DFT results

We ran PBE on the (110) surface of NiCuAl2 (space group P4/mmm) (6.1 Å film) and found that its work function is 4.6 eV.
When a (111) film of PdCd3 (about 7 Å thick) is calculated with PBEsol, the work function is 4.4 eV.